Calculated properties

Within DFT-HSE06, the (11-20) facet of CdZn2S3 (cadmium zinc sulfide) (No. 160) (thickness t = 3.9 Å) is found to have a surface energy σ of 0.30 J/m2.